formula	space group	case	functional	remark	result
Ca-substituted SrTiO3 perovskite (1 Ca replacing Ti, 1 O vacancy, 4-f.u. cell)	-	most stable ordering identified (Cm), optimized at zero stress	DD-PBE0 on r2SCAN+rVV10 geometries	not checked against measurements; the perovskite cell is partly reconstructed	theoretical VBM–CBM gap 4.16 eV
Co at the Ru(0001)/N-terminated WC-type TaN(0001) coincidence interface	-	solute on an Ru site, 1.0 Å from the interface, 1.01 nm²/solute, 16:13 matched surface cells, rotated 13.9°, TaN strained by 2.2%/2.2%	r2SCAN	not checked against measurements; an idealized interface, with no sites tried inside the TaN	solute binding energy relative to a substitutional site in bulk Ru, negative if bound -0.28 eV
gas-phase oxidative addition MoCp(CO)(NO) + H2 → MoH2Cp(CO)(NO)	-	-	ωB97M-V//ωB97X-D3(BJ) (ωB97X-V for some structures)	this method missed its lab check on activation energies	transition-state enthalpy at 298 K (relative to the separated reactants, quintet path, step 2 of 2) 160.7 kJ/mol
wurtzite GaN	P63mc	Si on N's site	r2SCAN with HSE06 band edges	this method missed its lab check on levels	E_ZPL (hole capture, initial charge -1) 1.83 eV; reorganization energy for hole capture by the q = -1 defect 0.47 eV; average phonon energy ⟨ħω⟩ for hole trapping at a defect of charge -1 60 meV; Huang–Rhys factor S (lower bound, hole capture, q = -1) 7.7; classical barrier height E_b for nonradiative h⁺ capture at q = -1 0.99 eV; free-to-bound emission linewidth at 300 K (hole capture in charge state -1) 0.43 eV
bare W(110)	-	MoOCl4 adsorbed on a full inhibitor layer of acetylacetone (enol) (bound by Hacac → C5H7O2* + ½ H2; 2.7 per nm²), 1.48 nm² cell	r2SCAN+rVV10	not checked against measurements; the adsorbed precursor is ionized, so this holds only at about one per cell	molecular adsorption energy (negative if bound) -1.81 eV
bare Ru(0001)	-	reaction C6H6 → C6H5* + H* (by C-H scission), 1.01 nm² cell, gas at 10 Pa	transition-state theory on optB88-vdW//r2SCAN+rVV10	r2SCAN+rVV10 missed its lab check on sticking probabilities; assumes that the H is carried off	base-10 logarithm of the per-site net rate in s⁻¹ at 150 °C, assuming no competing reactions 3.6; base-10 logarithm of the per-site net rate in s⁻¹ at 250 °C, assuming no competing reactions 4.4; base-10 logarithm of the per-site net rate in s⁻¹ at 350 °C, assuming no competing reactions 4.4; base-10 logarithm of the per-site net rate in s⁻¹ at 450 °C, assuming no competing reactions 4.3
SiI4 on the bare molybdenum (110) surface	-	coverage 0.89 per nm², reacted: split into Si (on Mo) and 4 × I (on Mo), 4 I-Si bonds opened	vdW-DF2	-	shortest Si_ads–Mo_surf bond distance 2.52 Å
near-interface O vacancy in SiO2/4H-SiC(11-20)	-	0.0 Å into the amorphous SiO2 from interface 1, total charge 0, reaction: Si-Si + H2 → Si-H + H-Si	r2SCAN + harmonic transition-state theory	one path at one site in one model; may include a change elsewhere in the stack; the reactants have a lower arrangement; only H's modes are counted; no tunnelling; not checked against measurements	deuterium kinetic isotope effect (k_H/k_D) on the forward rate constant at 125 °C 2.1; deuterium kinetic isotope effect (k_H/k_D) on the forward rate constant at 400 °C 2.1
SrAuSi3	I4mm	r2SCAN structure	HSE06 + Boltzmann transport with a constant mean free path	the same calculation in r2SCAN missed its lab check; so anisotropic that a polycrystal's value can lie far from the mean	ordinary R_H (B ∥ a, B → 0, 295 K) 9.17 ×10⁻¹⁰ m³/C; weak-field ordinary Hall constant at 295 K for a c-axis field (positive if hole-like) 7.41 ×10⁻¹⁰ m³/C; ordinary R_H at 295 K (low-field limit, directional average, negative if electron-like) 8.58 ×10⁻¹⁰ m³/C
glassy Y2Si2O7	-	reaction Y-O + H2O → Y-OH + H-O of one molecule with one Y-O bond, at one 2.37 Å bond picked as typical, with the attacked Y bonded to 7 O, and the leaving O to 1 Si and 2 Y at angles of 87° and 129° to the bond, before the molecule comes	r2SCAN+rVV10	a learned potential made the glass	Bader effective charge of the Y being attacked 2.28 e; partial charge (Bader) on the leaving O -1.56 e
Σ67 (337)[1-10] symmetric tilt grain boundary in fcc Cu	-	-	r2SCAN + Landauer transport	this method missed its lab check; a lower structure may exist; may depend on the cell's size; the boundary changed form in its last relaxation	resistance-area product 0.0928 fΩ m²; R̄ 9.50 %; ballistic Landauer conductance per unit area 1.024 ×10¹⁵ S/m²
bilayer of α-In2Se3 (fourfold side down) sliding from AbBcA BaAcB to AbBcA CbBaC stacking	-	site letters run upward through the stack, cations lowercase and anions uppercase	LDA	not checked against measurements; rough, as the gap is nearly or fully closed; a layer's own planes slip at some shifts, so it may keep its form only by symmetry	change in the electrostatic potential jump, upper minus lower vacuum -49.9 mV; switchable out-of-plane polarization P_2D (half the absolute change in dipole per area) 0.221 pC/m; peak interlayer shear stress (out of AbBcA CbBaC stacking) 408 MPa
wurtzite AlN with In on 8.33% of the cation sites, with the dopants filling adjacent basal planes in turn	-	stress-free, Al44In4N48 cell, single domain	LDA	not checked against measurements	piezoelectric stress coefficient e33 1.54 C/m2; piezoelectric stress coefficient e31 -0.64 C/m2; piezoelectric stress coefficient e15 -0.39 C/m2; e31,f -1.11 C/m2
orthorhombic (Pca2_1) Hf0.5Zr0.5O2(001) ferroelectric capacitor with Cu(110) electrodes at zero bias	-	monodomain ordered-alloy ferroelectric 8 cation layers thick, fcc Cu constrained to its in-plane lattice, abrupt interfaces, polarization with respect to Fm-3m fluorite	RPBE on r2SCAN+rVV10 geometries	the same calculation in HSE06 missed its lab check	n-type Schottky barrier with polarisation pointing away from the interface 1.72 eV; Φ_n (P pointing toward the interface) 1.83 eV; hole barrier height for polarization directed away from the interface 2.43 eV; hole barrier height for polarization directed toward the interface 2.31 eV
(Mg, Zr)-codoped w-GaN with Mg on 4.17% and Zr on 4.17% of cation sites	-	fully relaxed, single Ga44Mg2Zr2N48 SQS	LDA	not checked against measurements	k_t² 2.7 %
alpha-Ga2O3	-	silver atom occupying a gallium lattice site (AgGa)	r2SCAN with HSE06 band edges	such peaks were too low in GaN	peak photon energy emitted if hole capture by the -1 charge state is radiative 1.86 eV
hydroxylated monoclinic ZrO2(-111), with 4.5 bridging OH per nm²	-	surface Zr atom (bonded to 6 O, and to Cl of the adsorbate; 1.5 Å below the adsorbate-free surface's top heavy atom) beside reacted SiMe3Cl (split into C3H9Si (on O) and Cl (on Zr)), coverage 0.75 per nm²	PBEsol ΔSCF on r2SCAN+rVV10 geometries	its lab check passed, but had no case like this; other products may be lower; less sure for a transition metal in a compound	Zr 3d5/2 BE shift from the substrate signal -0.25 eV
amorphous InGaZnO4 cooled from the melt at 3 K/ps	-	O atom (bonded to 1 Ga and 2 Zn at 1.80 to 1.98 Å), quenched structure 7, no defects	r2SCAN	such values missed their lab check; a learned potential made the glass	oxygen-17 quadrupolar coupling C_Q 5.41 MHz; asymmetry η_Q of the quadrupole coupling tensor 0.24
amorphous In-Ga mixed oxide with a molar In-to-Ga ratio of 1:5	-	Ga atom (neighbours O at 1.82, 1.84, 2.05 and 2.07 Å; H at 1.68 Å; nearest metal Ga at 2.97 Å; 1.68 Å from the defect) at an O vacancy holding one H (charge -1; as H on metal; the missing O was bonded to 3 Ga; nearest metals Ga at 1.8 Å, Ga at 1.9 Å, Ga at 2.2 Å, Ga at 3.3 Å and Ga at 3.9 Å)	r2SCAN	such values missed their lab check; a learned potential made the glass; metals trap two of the electrons, and in HSE06 such forms are almost never as stable as charge +1	C_Q (e²qQ/h) of ⁷¹Ga -16.8 MHz; asymmetry η_Q of the quadrupole coupling tensor 0.59
an adlayer of atomic F on Si-terminated PtSi(011) (axes b < a < c)	-	1.58 nm² cell	rev-vdW-DF2	not checked against measurements; the surface itself rearranges; at best metastable in rev-vdW-DF2; may be far too high, as forms that rebuild the surface were set aside	E_f per adsorbate at 11.4 nm⁻² (average, referenced to F2(g)) -3.66 eV
the aqueous cleavage of the Si-O bond of SiF3-OSi(OSiH3)3 (a cluster model of SiO2) by HF	-	3 further explicit waters, etchant at 1 mol/L, associative path	ωB97M-V/C-PCM//B3LYP-D4	this method missed its lab check	Gibbs free energy of activation ΔG‡ at 25 °C for the greatest climb from the reactants or any previously reached minimum 39.7 kJ mol⁻¹; log10 of the per-bond transition state theory rate in s⁻¹ at 25 °C in 1 M etchant 5.8
HfF4(100) with an extra HfF4 formula unit	-	reaction Hf* + F* + H(Me2amd)(g) → Hf(Me2amd)* + HF(g) (Me2amd = N,N'-dimethylacetamidinate) at the added Hf atom (originally bonded to 6 F), surface area of 1.52 nm² per cell	RPBE//r2SCAN+rVV10	not checked against measurements	ligand-uptake reaction energy 0.23 eV
In-Ga-Zn oxide (amorphous, 3:1:2 metal atomic ratio)	-	O atom (bonded to 2 In and 1 Ga at 1.91 to 2.10 Å), quenched structure 4, no defects	HSE06 on r2SCAN geometries	such values missed their lab check; a learned potential made the glass	oxygen-17 quadrupolar coupling C_Q 5.30 MHz
aqueous cleavage of the Si-Si bond of SiH2(OH)-SiH2BH3⁻ (a cluster model of boron-doped silicon) by F⁻	-	extra explicit waters: 3, etchant: 1 M, mechanism: associative	r2SCAN-D4/SMD//B3LYP-D4	this method missed its lab check; the change with temperature is unreliable; continuum solvation is poor at so high a charge	log10 of the per-bond transition state theory rate in s⁻¹ at 80 °C in 1 M etchant -5.9